Computed values

## tetragonal NbVCo2Sb2 (space group P-4m2)
MACE-MPA-0 (machine-learned potential) results
elastic constant C44: 56.93 GPa
Poisson's ratio (Hill average): 0.310
longitudinal speed of sound in a polycrystal: 5.400 km/s
transverse speed of sound in a polycrystal: 2.831 km/s
elastic Debye temperature: 366.3 K

## tetragonal Sr2GeSiN4 (space group I-4)
PET-OMAD-S+D3(BJ) (machine-learned potential) results
elastic constant C44: 73.25 GPa
Poisson's ratio (Hill average): 0.291
longitudinal speed of sound in a polycrystal: 6.380 km/s
transverse speed of sound in a polycrystal: 3.466 km/s
elastic Debye temperature: 487.0 K

## cubic Ca2AuP (space group Fm-3m)
r²SCAN results
elastic constant C44: 22.96 GPa
Poisson's ratio (Hill average): 0.262
longitudinal speed of sound in a polycrystal: 4.292 km/s
transverse speed of sound in a polycrystal: 2.437 km/s
elastic Debye temperature: 285.0 K

## cubic Nb3Co (space group Fm-3m)
HSE06 results
elastic constant C44: 63.47 GPa
Poisson's ratio (Hill average): 0.313
longitudinal speed of sound in a polycrystal: 5.853 km/s
transverse speed of sound in a polycrystal: 3.053 km/s
elastic Debye temperature: 406.0 K

## CdHg2MgTe4 (space group I-4)
MACE-MPA-0 (machine-learned potential) results
elastic constant C44: 19.24 GPa
Poisson's ratio (Hill average): 0.330
longitudinal speed of sound in a polycrystal: 2.971 km/s
transverse speed of sound in a polycrystal: 1.495 km/s
elastic Debye temperature: 150.7 K

## tetragonal Zr4CN (space group I-4m2)
PET-OMAD-S (machine-learned potential) results
elastic constant C44: 83.56 GPa
Poisson's ratio (Hill average): 0.263
longitudinal speed of sound in a polycrystal: 6.405 km/s
transverse speed of sound in a polycrystal: 3.632 km/s
elastic Debye temperature: 471.9 K

## tetragonal MnFe2Ni (space group I4/mmm)
MEAM (force field) results
elastic constant C44: 71.96 GPa
Poisson's ratio (Hill average): 0.363
longitudinal speed of sound in a polycrystal: 5.278 km/s
transverse speed of sound in a polycrystal: 2.449 km/s
elastic Debye temperature: 360.5 K

## tetragonal Cs3AuI2 (space group I4/mmm)
PET-MAD-S 1.6 (machine-learned potential) results
elastic constant C44: 2.51 GPa
Poisson's ratio (Hill average): 0.274
longitudinal speed of sound in a polycrystal: 1.929 km/s
transverse speed of sound in a polycrystal: 1.077 km/s
elastic Debye temperature: 93.92 K

## trigonal Ta3MoSi2C2 (space group P3m1)
MACE-MPA-0 (machine-learned potential) results
elastic constant C44: 152.1 GPa
Poisson's ratio (Hill average): 0.285
longitudinal speed of sound in a polycrystal: 5.795 km/s
transverse speed of sound in a polycrystal: 3.178 km/s
elastic Debye temperature: 444.5 K

## rhombohedral Cu2Ni3Sn2 (space group R-3m)
MACE-MPA-0 (machine-learned potential) results
elastic constant C44: 13.47 GPa
Poisson's ratio (Hill average): 0.395
longitudinal speed of sound in a polycrystal: 4.048 km/s
transverse speed of sound in a polycrystal: 1.687 km/s
elastic Debye temperature: 233.3 K

## CoPt2Pd2 (space group I4mm)
SevenNet-l3i5 (machine-learned potential) results
elastic constant C44: 76.42 GPa
Poisson's ratio (Hill average): 0.357
longitudinal speed of sound in a polycrystal: 4.242 km/s
transverse speed of sound in a polycrystal: 2.000 km/s
elastic Debye temperature: 273.8 K

## NaK2AgO2 (space group I4/mmm)
PET-OMat-S (machine-learned potential) results
elastic constant C44: 5.34 GPa
Poisson's ratio (Hill average): 0.320
longitudinal speed of sound in a polycrystal: 3.893 km/s
transverse speed of sound in a polycrystal: 2.004 km/s
elastic Debye temperature: 237.8 K

## tetragonal CsBaAs (space group P4/nmm)
PET-OMat-S+D3(BJ) (machine-learned potential) results
elastic constant C44: 3.97 GPa
Poisson's ratio (Hill average): 0.335
longitudinal speed of sound in a polycrystal: 2.453 km/s
transverse speed of sound in a polycrystal: 1.223 km/s
elastic Debye temperature: 114.5 K

## rhombohedral InAu2Sb (space group R-3m)
PET-OMAD-S (machine-learned potential) results
elastic constant C44: 30.51 GPa
Poisson's ratio (Hill average): 0.422
longitudinal speed of sound in a polycrystal: 2.892 km/s
transverse speed of sound in a polycrystal: 1.063 km/s
elastic Debye temperature: 128.0 K

## rhombohedral In4PAsSb2 (space group R3m)
PBEsol results
elastic constant C44: 20.62 GPa
Poisson's ratio (Hill average): 0.302
Vickers hardness (empirical estimate): 3.412 GPa
longitudinal speed of sound in a polycrystal: 3.813 km/s
transverse speed of sound in a polycrystal: 2.029 km/s
elastic Debye temperature: 215.8 K

## tetragonal VPd6In (space group P4/mmm)
PET-OMat-S (machine-learned potential) results
elastic constant C44: 76.90 GPa
Poisson's ratio (Hill average): 0.322
longitudinal speed of sound in a polycrystal: 4.734 km/s
transverse speed of sound in a polycrystal: 2.427 km/s
elastic Debye temperature: 324.4 K

## cubic MoIrGe (space group F-43m)
PBEsol results
elastic constant C44: 76.65 GPa
Drude plasma energy (mean over directions): 4.586 eV
resistivity times mean free path, ρλ (mean over directions): 9.557 10⁻¹⁶ Ω m²
Poisson's ratio (Hill average): 0.372
longitudinal speed of sound in a polycrystal: 5.067 km/s
transverse speed of sound in a polycrystal: 2.286 km/s

## tetragonal Cs2VOF5 (space group I4mm)
MACE-MPA-0 (machine-learned potential) results
elastic constant C44: 0.82 GPa
Poisson's ratio (Hill average): 0.400
longitudinal speed of sound in a polycrystal: 2.165 km/s
transverse speed of sound in a polycrystal: 0.884 km/s
elastic Debye temperature: 104.8 K

## hexagonal MgCoMn3O8 (space group P63mc)
PBEsol results
remark: not the ground state
elastic constant C44: 53.17 GPa
highest zone-centre vibration of the computed cell: 706.0 cm⁻¹
largest spin moment on one atom: 2.493 μB
energy of mixing from Mg2Mn3O8 and Co2Mn3O8 in the P63mc structure: 20.27 meV/atom
Poisson's ratio (Hill average): 0.308
longitudinal speed of sound in a polycrystal: 7.362 km/s

## tetragonal Zn2InAl2 (space group I4/mmm)
PET-MAD-S 1.6 (machine-learned potential) results
elastic constant C44: 13.73 GPa
Poisson's ratio (Hill average): 0.373
longitudinal speed of sound in a polycrystal: 3.998 km/s
transverse speed of sound in a polycrystal: 1.797 km/s
elastic Debye temperature: 228.7 K

## trigonal GaAl2AsBi2 (space group P3m1)
PET-OMat-S (machine-learned potential) results
elastic constant C44: 20.55 GPa
Poisson's ratio (Hill average): 0.265
longitudinal speed of sound in a polycrystal: 3.612 km/s
transverse speed of sound in a polycrystal: 2.042 km/s
elastic Debye temperature: 217.2 K

## tetragonal LiLa2AuO2Se2 (space group P-4m2)
MACE-MPA-0 (machine-learned potential) results
elastic constant C44: 8.71 GPa
Poisson's ratio (Hill average): 0.364
longitudinal speed of sound in a polycrystal: 3.647 km/s
transverse speed of sound in a polycrystal: 1.685 km/s
elastic Debye temperature: 210.2 K

## La3SeS2 (space group P-3m1)
PET-OMAD-S (machine-learned potential) results
elastic constant C44: 53.47 GPa
Poisson's ratio (Hill average): 0.378
longitudinal speed of sound in a polycrystal: 4.232 km/s
transverse speed of sound in a polycrystal: 1.877 km/s
elastic Debye temperature: 214.3 K

## rhombohedral Al5P3Sb2 (space group R3m)
PET-OMAD-S (machine-learned potential) results
elastic constant C44: 30.31 GPa
Poisson's ratio (Hill average): 0.293
Vickers hardness (empirical estimate): 4.846 GPa
longitudinal speed of sound in a polycrystal: 5.751 km/s
transverse speed of sound in a polycrystal: 3.110 km/s
elastic Debye temperature: 360.3 K